formula, space group, system, theory, remark, result
Hf2FeSi2, C2/m, "aluminum incorporated on the silicon sublattice (next to 1 Fe, 7 Hf and 1 Si), substitution level 1/12", PET-MAD-S 1.6 (machine-learned potential), -, substitution energy E_sub 1.17 eV
ordered Ge0.5Si5.5C, Cm, "neutral silicon monovacancy (site 11 of 11), 28 atoms per supercell", PBEsol, -, electronic DOS in a window of about ±0.4 eV centered on the Fermi energy 0.182 states/eV per atom
VPd(001) slab, P4/nmm, 5.9-Å-thick slab, PBEsol, doubtful, electronic DOS in a window of about ±0.2 eV centered on the Fermi energy 1.413 states/eV per atom
Ti2CrCo, P4/mmm, "neutral cobalt monovacancy, vs. pure elements, 32 atoms/cell", r2SCAN, -, formation energy -0.25 eV
ordered Mg0.4Cd0.4Zn0.2S, Imm2, "chlorine incorporated on the sulfur sublattice (site 5 of 5), substitution level 1/15", HSE06, -, theoretical max. energy gap near EF 2.588 eV; theoretical HOMO-LUMO energy gap ΔEHL 0.000 eV
WMo2O8, -, two-dimensional crystal, HSE06, -, electronic DOS in a window of about ±0.4 eV centered on the Fermi energy 0.200 states/eV per atom
Hf4GaSnN2, P-6m2, "neutral interstitial oxygen, 32 atoms per supercell", BLYP, -, electronic DOS in a window of about ±0.4 eV centered on the Fermi energy 0.354 states/eV per atom
NbAu4(101) slab, I4/mmm, 8.6-Å-thick slab, r2SCAN, -, surface energy per unit area 1.41 J/m²